Computed values

| crystal | space group | system | functional | average outward movement of the atoms coordinating the defect site [Å] | maximum change in position of a host atom [Å] |
|---|---|---|---|---|---|
| Ca2CdAs2 | Cmc21 | neutral Ca vacancy (5-fold site), 30-atom cell | r2SCAN | 0.127 | 0.453 |
| MgZn2S3 | I-4m2, #119 | neutral Zn on the Mg site (Zn_Mg), 30 atoms/cell | r2SCAN | -0.078 | 0.078 |